Computed values

Calculations on TiMoCN in P31m (in the unit cell of HfMoCN) with r²SCAN+SOC yield a density of states within about 0.4 eV of the Fermi level of 0.469 states/eV per atom.
Calculations on Hg3Zn5S5Se3 in P3m1 ((0001) biaxial strain, ε = -2.4%) with r2SCAN meta-GGA (remark: without LO-TO splitting) yield a highest zone-center phonon frequency of 338 cm⁻¹.